Calculated properties

amorphous phase of In-Ga-Zn-O with 2:1:1 cation stoichiometry, In atom (bonded to 6 O; 3.04 Å from the defect) at interstitial H (charge -1; as a hydroxyl; nearest metals Ga at 2.4 Å, In at 2.5 Å, In at 2.6 Å, Zn at 2.7 Å and In at 3.0 Å)
functional: r²SCAN
remark: not checked against measurements; a learned potential made the glass; it may ionize in a larger cell; metals trap two of the electrons, and in HSE06 such forms are almost never as stable as charge +1; without the cell's charged background, about 0.2 eV higher per unit of positive charge; with the core hole its sign may differ
initial-state ΔBE(In 1s) vs. the In mean in the defect-free film: 0.03 eV
initial-state In 1s core-level binding energy shift relative to the same atom in the defect-free structure: -0.08 eV

a-InGaZnO4 at a low density of 5.53 g/cm³, In atom (bonded to 5 O; to 6 O without the defect; 2.56 Å from the defect) at an O vacancy holding one H (charge +1; as H on metal; the missing O was bonded to 3 In and 1 Ga; nearest metals Ga at 1.9 Å, In at 2.5 Å, In at 2.5 Å, In at 2.6 Å and Ga at 3.3 Å)
functional: r²SCAN
remark: not checked against measurements; a learned potential made the glass; without the cell's charged background, about 0.2 eV higher per unit of positive charge; with the core hole its sign may differ
initial-state ΔBE(In 1s) vs. the In mean in the defect-free film: 0.22 eV
initial-state In 1s core-level binding energy shift relative to the same atom in the defect-free structure: 0.19 eV

a-InZnO (In:Zn = 5:1), In atom (bonded to 6 O; 3.23 Å from the defect) at interstitial H (charge -1; as H on metal; nearest metals In at 1.9 Å, In at 2.0 Å, In at 2.2 Å, In at 3.2 Å and Zn at 3.3 Å)
functional: r²SCAN
remark: not checked against measurements; a learned potential made the glass; usually not the lowest form at this charge; without the cell's charged background, about 0.2 eV higher per unit of positive charge; with the core hole its sign may differ
initial-state ΔBE(In 1s) vs. the In mean in the defect-free film: 0.03 eV
initial-state In 1s core-level binding energy shift relative to the same atom in the defect-free structure: -0.04 eV

amorphous phase of In-Ga-Zn-O with 5:1:3 cation stoichiometry, In atom (bonded to 5 O; 2.57 Å from the defect) at interstitial H (charge +1; as a hydroxyl; nearest metals Zn at 2.3 Å, In at 2.6 Å, In at 2.7 Å, In at 2.8 Å and In at 2.9 Å)
functional: r²SCAN
remark: not checked against measurements; a learned potential made the glass; without the cell's charged background, about 0.2 eV higher per unit of positive charge; with the core hole its sign may differ
initial-state ΔBE(In 1s) vs. the In mean in the defect-free film: -0.04 eV
initial-state In 1s core-level binding energy shift relative to the same atom in the defect-free structure: 0.09 eV

a-InGaO (In:Ga = 3:1), In atom (neighbours O at 2.07, 2.07, 2.09, 2.09 and 2.29 Å; nearest metal In at 3.12 Å), sample 2, generated by quenching, no defect introduced
functional: r²SCAN
remark: not checked against measurements; a learned potential made the glass
initial-state ΔBE(In 1s) vs. the In mean in the defect-free film: -0.19 eV

amorphous In-Ga-Zn oxide (In:Ga:Zn = 3:1:1), In atom (bonded to 7 O; to 6 O without the defect; 3.44 Å from the defect) at interstitial H (charge -1; as H on metal; nearest metals Ga at 1.6 Å, Ga at 2.1 Å, Ga at 3.1 Å, In at 3.2 Å and In at 3.2 Å)
functional: r²SCAN
remark: not checked against measurements; a learned potential made the glass; usually not the lowest form at this charge; without the cell's charged background, about 0.2 eV higher per unit of positive charge; with the core hole its sign may differ
initial-state ΔBE(In 1s) vs. the In mean in the defect-free film: -0.26 eV
initial-state In 1s core-level binding energy shift relative to the same atom in the defect-free structure: 0.01 eV

amorphous phase of In-Ga-Zn-O with 10:1:1 cation stoichiometry, In atom (bonded to 7 O; to 6 O without the defect; 2.40 Å from the defect) at interstitial H (charge -1; as a hydroxyl; nearest metals Ga at 2.4 Å, In at 2.4 Å, Zn at 2.6 Å, In at 2.8 Å and In at 3.1 Å)
functional: r²SCAN
remark: not checked against measurements; a learned potential made the glass; metals trap two of the electrons, and in HSE06 such forms are almost never as stable as charge +1; includes a lasting rearrangement of the glass; without the cell's charged background, about 0.2 eV higher per unit of positive charge; with the core hole its sign may differ
initial-state ΔBE(In 1s) vs. the In mean in the defect-free film: 0.37 eV
initial-state In 1s core-level binding energy shift relative to the same atom in the defect-free structure: 0.19 eV

amorphous phase of In-Ga-Zn-O with 5:1:6 cation stoichiometry, In atom (bonded to 5 O; to 6 O without the defect; 2.78 Å from the defect) at an O vacancy (charge +2; the missing O was bonded to 4 In; nearest metals In at 1.8 Å, In at 2.2 Å, In at 2.2 Å, In at 2.8 Å and In at 3.6 Å)
functional: r²SCAN
remark: not checked against measurements; a learned potential made the glass; includes a lasting rearrangement of the glass; without the cell's charged background, about 0.2 eV higher per unit of positive charge; with the core hole its sign may differ
initial-state ΔBE(In 1s) vs. the In mean in the defect-free film: 0.33 eV
initial-state In 1s core-level binding energy shift relative to the same atom in the defect-free structure: -0.12 eV

amorphous phase of In-Ga-Zn-O with 4:1:1 cation stoichiometry, In atom (bonded to 5 O; to 6 O without the defect; 2.36 Å from the defect) at an O vacancy (charge +2; the missing O was bonded to 3 In and 1 Zn; nearest metals In at 2.3 Å, In at 2.4 Å, In at 2.4 Å, Zn at 2.7 Å and Ga at 3.6 Å)
functional: r²SCAN
remark: not checked against measurements; a learned potential made the glass; includes a lasting rearrangement of the glass; without the cell's charged background, about 0.2 eV higher per unit of positive charge; with the core hole its sign may differ
initial-state ΔBE(In 1s) vs. the In mean in the defect-free film: 0.05 eV
initial-state In 1s core-level binding energy shift relative to the same atom in the defect-free structure: 0.01 eV

In2O3 in the amorphous state, In atom (bonded to 6 O; 3.67 Å from the defect) at interstitial H (charge -1; as a hydroxyl; nearest metals In at 2.6 Å, In at 2.7 Å, In at 2.8 Å, In at 2.9 Å and In at 3.0 Å)
functional: r²SCAN
remark: not checked against measurements; a learned potential made the glass; metals trap two of the electrons, and in HSE06 such forms are almost never as stable as charge +1; includes a lasting rearrangement of the glass; without the cell's charged background, about 0.2 eV higher per unit of positive charge; with the core hole its sign may differ
initial-state ΔBE(In 1s) vs. the In mean in the defect-free film: -0.12 eV
initial-state In 1s core-level binding energy shift relative to the same atom in the defect-free structure: 0.14 eV

a-InZnO (In:Zn = 1:1), In atom (bonded to 5 O and 1 H; to 6 O without the defect; 2.20 Å from the defect) at an O vacancy holding one H (charge +1; as H on metal; the missing O was bonded to 3 In and 1 Zn; nearest metals Zn at 2.0 Å, In at 2.2 Å, In at 2.2 Å, In at 2.7 Å and Zn at 3.3 Å)
functional: r²SCAN
remark: not checked against measurements; a learned potential made the glass; without the cell's charged background, about 0.2 eV higher per unit of positive charge; with the core hole its sign may differ
initial-state ΔBE(In 1s) vs. the In mean in the defect-free film: -0.02 eV
initial-state In 1s core-level binding energy shift relative to the same atom in the defect-free structure: 0.42 eV

a-InZnO (In:Zn = 1:2), In atom (bonded to 6 O; 3.93 Å from the defect) at an O vacancy holding one H (charge -1; as H on metal; the missing O was bonded to 1 In and 3 Zn; nearest metals In at 1.9 Å, Zn at 1.9 Å, Zn at 2.3 Å, Zn at 2.4 Å and Zn at 3.6 Å)
functional: r²SCAN
remark: not checked against measurements; a learned potential made the glass; it may ionize in a larger cell; metals trap two of the electrons, and in HSE06 such forms are almost never as stable as charge +1; without the cell's charged background, about 0.2 eV higher per unit of positive charge; with the core hole its sign may differ
initial-state ΔBE(In 1s) vs. the In mean in the defect-free film: 0.18 eV
initial-state In 1s core-level binding energy shift relative to the same atom in the defect-free structure: 0.18 eV

amorphous phase of In-Ga-Zn-O with 1:1:2 cation stoichiometry, In atom (neighbours O at 2.03, 2.05 and 2.05 Å; H at 1.81 Å; nearest metal Zn at 3.10 Å; 1.81 Å from the defect) at an O vacancy holding one H (charge +1; as H on metal; the missing O was bonded to 1 In, 1 Ga and 2 Zn; nearest metals In at 2.0 Å, Zn at 2.3 Å, Zn at 2.4 Å, Ga at 2.7 Å and Zn at 3.5 Å)
functional: r²SCAN
remark: not checked against measurements; a learned potential made the glass; includes a lasting rearrangement of the glass; without the cell's charged background, about 0.2 eV higher per unit of positive charge; with the core hole its sign may differ
initial-state ΔBE(In 1s) vs. the In mean in the defect-free film: 0.71 eV
initial-state In 1s core-level binding energy shift relative to the same atom in the defect-free structure: 0.24 eV

amorphous phase of In-Ga-Zn-O with 4:2:3 cation stoichiometry, In atom (neighbours O at 2.11, 2.17, 2.19, 2.26 and 2.35 Å; H at 1.83 Å; nearest metal In at 3.03 Å; 1.83 Å from the defect) at an O vacancy holding one H (charge +1; as H on metal; the missing O was bonded to 3 In; nearest metals In at 2.0 Å, In at 2.5 Å, Zn at 2.8 Å, In at 2.9 Å and In at 3.3 Å)
functional: r²SCAN
remark: not checked against measurements; a learned potential made the glass; without the cell's charged background, about 0.2 eV higher per unit of positive charge; with the core hole its sign may differ
initial-state ΔBE(In 1s) vs. the In mean in the defect-free film: -0.09 eV
initial-state In 1s core-level binding energy shift relative to the same atom in the defect-free structure: 0.34 eV